r²SCAN run on TiMo2B2 [P4/mbm], (110) facet finished: surface energy = 3.42 J/m2